Simulation summary

crystal & symmetry & case & measured & functional & calculated lowest direct band-gap energy E_dir [eV] \\
\hline
Janus SSeSn & P3m1 & - & - & HSE06@PBE & 1.979 \\
InGaSe2 & Pmn21 & - & - & PBE+D3 & 0.485 \\
Al3P2As & Imm2 & (100) surface, 5.9 Å film & - & HSE06 & 1.177 \\
zinc-blende AlP & F-43m & - & smallest direct gap 3.6 eV (298 K, at zone centre) & PBE & 3.224 \\
BiSSbTe₂ & R3m & ultrathin sheet, N = 2 layers & - & revPBE+D3 & 0.453 \\
BaH2 & Pnma & (001) surface, 15.5 Å film & - & PBE & 2.672 \\
palladium(II) selenite & P2₁/m & ultrathin sheet, 1L nanosheet & - & rev-vdW-DF2 & 1.255 \\
cubic ClCsO₄ & F-43m & (0 0 1) surface, 8.1 Å thick film & - & r2SCAN & 6.423 \\